Formula & Symmetry & Theory & Result \\
\hline
Rh$_{2}$RuFe & I4/mmm & DFT-r2SCAN & width of the photon-energy range with hyperbolic dispersion 0.00 eV; average imaginary part of the interband relative permittivity (800–2500 nm) 93 \\
Zn$_{3}$RhY & P2$_{1}$/m & DFT-r2SCAN & heat of formation -0.51 eV/atom \\